Computed values

formula & symmetry & case & functional & remark & result \\
\hline
carbon & Fd-3m, No. 227 & (111) cleavage through a layer of interstitial Li, 1 Li per 4 primitive in-plane unit cells (planar density 4.56 × 10¹⁴ cm⁻²), electrically neutral cell, fracture plane between layers initially 1.54 Å apart & DFT-r2SCAN & not checked against measurements & change in the rigid work of separation per Li atom (from the pure crystal's) -7.05 eV; peak traction (in rigid separation) 58.3 GPa; relative change in the peak traction (from the pure crystal's) -45.5 % \\
gallium mononitride & P6$_{3}$mc, No. 186 & (10-10) cleavage through a layer of interstitial Li, hexagonal wurtzite, lithium sheet concentration 1.51 atoms per nm² or 1 for every 4 primitive 2D cells, uncharged cell, split between atomic planes spaced 1.84 Å, each surface exposing both Ga and N & PBEsol on rescaled r2SCAN geometries & not checked against measurements; may be of another magnetic state & change in the rigid work of separation per Li atom (from the pure crystal's) -2.16 eV; peak traction (in rigid separation, estimated at r2SCAN's peak opening) 32.4 GPa; relative change in the peak traction (from the pure crystal's, estimated at r2SCAN's peak opening) -10.0 % \\